Simulation summary

Q: What does r2SCAN give for Rh on Ta's site in Ta3N5 in Cmcm (on the 8f site with 6 N neighbours at a mean 2.09 Å) (remark: the spin is unsure; this charge state isn't settled)?
A: The local magnetic moment on the Rh atom in charge state +5, within its PAW sphere is 0.45 μB, the local magnetic moment on the Rh atom in charge state +3, within its PAW sphere is 0.50 μB and the local magnetic moment on the Rh atom in charge state -1, within its PAW sphere is 0.60 μB.

Task: estimate the r2SCAN result for Rh replacing Zr (Rh_Zr) in zircon-type ZrSiO4 (remark: the spin is unsure).
Answer: local magnetic moment on the Rh atom in charge state +2, within its PAW sphere 1.19 μB, local magnetic moment on the Rh atom in charge state +1, within its PAW sphere 1.12 μB, local magnetic moment on the Rh atom in charge state 0, within its PAW sphere 0.66 μB and local magnetic moment on the Rh atom in charge state -4, within its PAW sphere 1.02 μB

Task: estimate the r2SCAN result for Rh replacing Li (Rh_Li) in ferroelectric LN in R3c (remark: the spin is unsure).
Answer: local magnetic moment on the Rh atom in charge state +5, within its PAW sphere 1.35 μB, local magnetic moment on the Rh atom in charge state +4, within its PAW sphere 1.12 μB, local magnetic moment on the Rh atom in charge state +3, within its PAW sphere 0.66 μB and local magnetic moment on the Rh atom in charge state 0, within its PAW sphere 1.54 μB